Q: What does DFT (r2SCAN) give for the Σ41 (540)[001] symmetric tilt grain boundary in fcc Ag (remark: a lower structure may exist; may depend on the cell's size)?
A: The minimum Ag-Ag distance is 2.67 angstrom.